r2SCAN+rVV10 run on LiLa2FeO6 [R-3], Ti atom occupying a Fe lattice site, site fraction 1/4 (remark: not the ground state; doubtful: the moment doesn't fit the electron count, so bands are partly filled on this k-mesh) finished: total spin moment per cell = 8.593 Bohr magnetons, highest spin moment of any atom = 2.457 Bohr magnetons
DD-r2SCANH run on ordered Rb0.75K0.25H [Pm-3m], neutral vacancy on the K sublattice, supercell of 32 atoms (remark: doubtful) finished: total spin moment per cell = 1 Bohr magnetons
GGA-PBEsol run on RuIrCo [I4mm], In atom occupying a Ru lattice site, site fraction 1/9 (remark: doubtful) finished: total spin moment per cell = 9.746 Bohr magnetons
r2SCAN-L run on Rb2ZrClBr5 [I4mm], Se atom occupying a Cl lattice site, site fraction 1/4 finished: total spin moment per cell = 1 Bohr magnetons, highest spin moment of any atom = 0.460 Bohr magnetons
r²SCAN run on orthorhombic CaGeO3 perovskite, Zn atom occupying a Ge lattice site, site fraction 1/8 finished: total spin moment per cell = 2 Bohr magnetons, highest spin moment of any atom = 0.182 Bohr magnetons
TASK run on CoTeI, neutral vacancy on the I sublattice in a sheet, supercell of 36 atoms finished: total spin moment per cell = 1 Bohr magnetons, highest spin moment of any atom = 0.667 Bohr magnetons
r²SCAN run on Rb2GeAs2 [Ibam], neutral As vacancy, 30-atom cell finished: total spin moment per cell = 1 Bohr magnetons, highest spin moment of any atom = 0.163 Bohr magnetons
BEEF-vdW run on PtS [P42/mmc], Mo substituting for Pt, 1 in 16 (remark: doubtful: the moment doesn't fit the electron count, so bands are partly filled on this k-mesh) finished: total spin moment per cell = 1.063 Bohr magnetons, highest spin moment of any atom = 0.642 Bohr magnetons